Computed values

orthorhombic Ga2AlBP4 in Amm2, No. 38, uniaxial strain ε = -3% along [010]
functional: GGA-PBEsol
lowest zone-centre optic mode frequency (negative when imaginary): 77.34 cm^-1